DFT results

amorphous SiO2 with 4.1 OH/nm², reaction O-[C5H13O2Si]* + HfCp2Me2 → O-Hf(C5H5)2Me* + [C5H13O2Si]Me (HfCp2Me2 = bis(cyclopentadienyl)dimethylhafnium) at a full inhibitor layer of trimethoxy(propyl)silane (bound by Si(nPr)(OMe)3 + H* → SiC5H13O2* + CH4O; 2.8 per nm²), less one molecule per cell,, at a gas pressure of 10 Pa, in a 1.45 nm² simulation cell by transition-state theory on optB88-vdW//r2SCAN+rVV10 (remark: not checked against measurements; a higher saddle may lie on the way; from a constrained structure, not a true saddle; one patch of a glass that a learned potential made; the slab has a lower form; with estimated vibrations) → log10 of the surface reaction rate constant relative to the adsorbed state, k in s⁻¹, T = 250 °C -12.8
reaction AlH(acac)* → Al(acac)* + H* on Cu(111), acac: acetylacetonate by harmonic transition-state theory on RPBE//rev-vdW-DF2 → log10 kf(200 °C) in s⁻¹ 13.0, log10 kf(300 °C) in s⁻¹ 13.1, log10 kf(400 °C) in s⁻¹ 13.1, log10 of the reverse rate constant in s⁻¹ at 300 °C, per site at unit coverages 11.8
amorphous Si3N4 with 4.3 NH2 and 4.3 NH per 100 Å² of surface, FC6H4NH2 adsorbed, 1.16 nm² of surface per supercell by transition-state theory on ωB97M-V//r2SCAN+rVV10 (remark: not checked against measurements; one patch of a glass that a learned potential made; the reference surface relaxed to a lower form; the slab has a lower form) → Arrhenius activation energy of molecular desorption at 250 °C 0.80 eV, log10(k_des/s⁻¹) for molecular desorption at 150 °C 8.0, log10(k_des/s⁻¹) for molecular desorption at 250 °C 9.9, log10(k_des/s⁻¹) for molecular desorption at 350 °C 11.1, log10(k_des/s⁻¹) for molecular desorption at 450 °C 11.9
BN (space group F-43m), O at the N position, total magnetization (μB): 0 for q = +1, 1 for q = 0 by HISS (remark: one charge is never the lowest (negative U); such values missed their lab check) → vertical absorption energy for exciting an electron from the defect at charge 0 to the conduction band 1.77 eV, vertical photoluminescence energy for hole capture at charge 0 4.88 eV
InGaZnO4 (space group P2/m), Mg on Zn's site next to interstitial O, Ga and Zn ordered in rows, charge +1, spin 1/2, about Cs symmetry, nucleus: Ga with 5 O at 1.87 to 2.14 Å, 4.49 Å from the atom with the most spin, mean of 2 alike by HSE06 (remark: the isotropic part lacks core polarization) → ⁶⁹Ga principal hyperfine coupling constant (smallest in magnitude) -4.85 MHz, intermediate-magnitude principal value of the ⁶⁹Ga hyperfine tensor -5.96 MHz, ⁶⁹Ga principal hyperfine coupling constant (largest in magnitude) -6.03 MHz
chlorine incorporated in place of oxygen in an amorphous oxide of In, Ga and Zn in the atomic ratio 3:2:1, averaged across sites by r2SCAN (remark: a learned potential made the glass; not checked against measurements) → O vacancy filling energy relative to ½Cl2 (q = 0 empty, q = +1 filled, EF at the CBM, negative if exothermic) -2.25 eV, O vacancy filling energy relative to ½Cl2 (q = +2 empty, q = +1 filled, EF at the CBM, negative if exothermic) -1.79 eV
gaseous Sn(OH)4⁺, doublet, cation of: tetrahydroxotin by ωB97X-D3(BJ) → stockholder (Hirshfeld) charge on Sn 1.01 e, minimum Hirshfeld charge of any OH ligand -0.08 e, highest charge on one hydroxyl ligand from Hirshfeld population analysis 0.08 e, Hirshfeld spin density on Sn 0.00, lowest spin population of any hydroxido ligand from Hirshfeld analysis 0.00, highest Hirshfeld spin population ρ_spin on a single OH ligand 0.51
dimerized Si(100) (2×1) fully covered by OH/H pairs, one per dimer, with the OH groups in line along one side of the row, Cl atom (bonded to Si of the surface; one of 2 alike) of reacted Cl2 (split into 2 × Cl (on Si)), surface coverage 0.85 nm⁻² by r2SCAN+rVV10 (remark: other products may be lower) → adsorbate–surface Cl–Si bond length 2.08 Å, height along the surface normal, measured from the adsorbate-free slab's topmost heavy atom -0.1 Å
the transition state of the gas-phase ligand exchange Ni(CH2CHCH2)Cp + Al(CH3)2Cl → NiCpCl + Al(CH2CHCH2)(CH3)2, singlet path, step 1 of 2 by ωB97X-D3(BJ) (remark: spin-contaminated) → Al-C bond distance (bond that forms during the reaction) 2.21 Å, MBO of the Al–C bond that forms in the reaction 0.52
(50-54) twin boundary in TaN of WC structure type by r2SCAN (remark: not checked against measurements; a lower structure may exist) → work of separation W_sep to relaxed, clean crystal surfaces 3.94 J/m^2
Zn(C2H5)* → Zn* + C2H5* on W(110) by rev-vdW-DF2 (remark: this method puts whole depositions too far uphill) → reaction energy with each species adsorbed separately -0.72 eV
gaseous Se(SH), name: (sulfanyl)selenium by CCSD(T)//ωB97X-D3(BJ) (remark: not checked against measurements; a ground state's spin is unsure) → IE_ad 9.10 eV
Mo(cyclo[CCHCHCHCH])Cp adsorbed on Si-terminated Mo5Si3(110) by rev-vdW-DF2 → shortest Mo-Si distance (adsorbate Mo, surface Si) 2.56 Å, shortest adsorbate-surface Mo-Mo bond length 3.27 Å, shortest C-Mo distance (adsorbate C, surface Mo) 2.25 Å, maximum Mo-C bond length within the adsorbate 2.43 Å, largest C-C bond length inside the adsorbate 1.47 Å
dissociation of adsorbed CH3CH2O into adsorbed CH3CHO and H on Mo(110) by RPBE//rev-vdW-DF2 (remark: not checked against measurements) → reaction energy with each species adsorbed separately 0.03 eV
bare (111)-oriented aluminum surface, Cl atom (bonded to Al of the surface) of the adsorbed product of the step MoO2Cl2 → MoO2Cl* + Cl*, surface coverage 0.91 nm⁻² by PBEsol ΔSCF on r2SCAN+rVV10 geometries (remark: its lab check passed, but had no case like this; not fully relaxed in its magnetic state; the product may have lower forms) → Cl 2p3/2 core-electron binding energy (CEBE) from EF on a scale anchored to one measured line 198.27 eV
AlN(10-10) with one NH2 on each surface Al atom and one H on each surface N atom, C atom (in C4H10AlO; bonded to 3 H and C; one of 2 alike) of the adsorbed product of the step N-H* + AlMe2(OiPr) → N-AlMe(OiPr)* + CH4, surface coverage 1.08 nm⁻² by PBEsol ΔSCF on r2SCAN+rVV10 geometries (remark: not checked against measurements; the product may have lower forms) → C 1s binding energy minus that of C bonded to 3 H and one C in gaseous AlMe2(OiPr) -1.12 eV
amorphous InGaO_x (In/Ga = 3/1), O atom (bonded to 2 In and 1 Ga; 3.48 Å from the defect) at an O vacancy (charge 0; the missing O was bonded to 4 In; nearest metals In at 1.9 Å, In at 2.1 Å, In at 2.3 Å, In at 3.0 Å and Ga at 3.2 Å) by r2SCAN (remark: not checked against measurements; a learned potential made the glass; it may ionize in a larger cell; with the core hole its sign may differ) → initial-state contribution to the O 1s binding energy shift from the average over O atoms in the defect-free film -0.32 eV, initial-state O 1s core-level binding energy shift relative to the same atom in the defect-free structure 0.06 eV
Ta2CrB2 (space group P4/mbm), r2SCAN-optimized geometry by LAK + Boltzmann transport with a constant mean free path (remark: the same calculation in r2SCAN missed its lab check; a component's sign depends on the scattering that is assumed) → normal Hall coefficient at 295 K (low field along a, negative for n-type conduction) -0.885 ×10⁻¹⁰ m³/C, normal Hall coefficient at 295 K in a weak magnetic field parallel to c (negative for n-type conduction) -8.83 ×10⁻¹⁰ m³/C, ordinary RH at 295 K (low-field limit, directional average, negative if electron-like) -3.53 ×10⁻¹⁰ m³/C
gaseous RuO2(OH)2⁻, doublet, anion of: dihydroxodioxoruthenium by ωB97X-D3(BJ) → stockholder (Hirshfeld) charge on Ru 0.61 e, Hirshfeld charge on each terminal O atom bonded to the central Ru -0.49 e, minimum Hirshfeld charge of any OH ligand -0.33 e, highest charge on one hydroxyl ligand from Hirshfeld population analysis -0.31 e, Hirshfeld spin density on Ru 0.53, Hirshfeld spin population per terminal O on the central Ru 0.23
electron-impact dissociative attachment of ScCl2(NCO) gas forming ScCl(NCO) and Cl⁻ by r2SCAN-D4//ωB97X-D3(BJ) (remark: not checked against measurements) → thermodynamic threshold (T = 0 K) 1.78 eV
an isolated pair of neutral Cu and Pb atoms, lowest electronic state found, spin-unrestricted by scalar-relativistic MP2 (remark: unlike r2SCAN's) → N↑ − N↓ at 1.6 Å separation 3
SiO2 on (111) silicon (model 2), Si dangling bond (backed by three Si, a centre of the Pb family) near the interface, in the silicon, 1.6 Å away from interface 1 by HSE06 (remark: one site in one model; this method failed its lab check) → vertical CTL (0 → -1) referenced to the Si VBM 1.31 eV, lattice relaxation energy following the vertical 0 → -1 transition 0.38 eV, vertical CTL (-1 → 0) referenced to the Si VBM 0.43 eV, lattice relaxation energy following the vertical -1 → 0 transition 0.50 eV, configuration coordinate displacement ΔQ for the 0/-1 transition 3.1 amu^½ Å
P6_3mc GaN, (0001) film biaxially strained by -1%, P reversal in 48 f.u., lowest path found, path unconstrained by HSE06 on r2SCAN+rVV10 geometries → computed band gap (at the transition state) 3.27 eV
Ru(0001)-(2×2) with 0.25 ML of O in hcp sites, C atom (bonded to 3 H and C) of intact adsorbed EtI, surface coverage 0.99 nm⁻² by PBEsol ΔSCF on r2SCAN+rVV10 geometries (remark: its lab check passed, but had no case like this) → C 1s core-electron binding energy (CEBE) from EF on a scale anchored to one measured line 284.70 eV